Computed values

According to HISS, B substituting for C (site 1 of 2) in ZrTi5C6 (C2/m) (1 in 18) has a density of states within about 0.4 eV of the Fermi energy of 0.114 states/eV per atom.

According to r2SCAN+SOC, a (11-20) slab of Ba1 Ir1 (P63/mmc) (7.9 Å film) has a vacuum work function of 2.63 eV.

According to MACE-MPA-0 (machine-learned potential), Co1 Ga1 Mn1 Nb1 (F-43m) has a vL (polycrystal) of 5.789 km s⁻¹, a transverse acoustic velocity vT in polycrystalline form of 3.117 km s⁻¹ and a θD from elastic constants of 435.2 K.

According to vdW-DF-C09, a (001) slab of Mo1 Rh1 Ti3 (Cmcm) (4.4 Å film) has a vacuum work function of 3.96 eV.